DFT results

* splitting in aqueous solution, by the F⁻ anion with the NH₄⁺ cation, of the Si–N bond in the Si(OH)₂F-NHSiH₃ cluster used to model silicon nitride, 3 further explicit waters, etchant at 1 mol/L, its parts already together, associative path: LC-ωPBE-D3(BJ)/SMD//B3LYP-D4 (remark: this method missed its lab check) Gibbs energy of the product complex relative to the separated reactants (25 °C) -20.8 kJ/mol
* aqueous [Ru(C2H6O7P2)(H2O)4], octahedral, singlet, ligand bound by 2 phosphoryl O, protonated at alcohol O and phosphoryl O ×2; ligand, in any protonation state: 1-hydroxyethane-1,1-diphosphonate: ωB97M-V/SMD//B3LYP-D4 with 12 explicit outer waters total intrinsic atomic orbital charge on the outer waters 0.19 e